DFT results

Pt5Ge (P-1) | r2SCAN meta-GGA | optical reflectivity R at 450 nm: 56 % | optical reflectivity R at 550 nm: 61 % | optical reflectivity R at 633 nm: 65 % | optical reflectivity R at 650 nm: 66 %
HoY2N3 (P-3m1) | HSE06 hybrid DFT (remark: 4f levels left out) | computed bandgap: 1.03 eV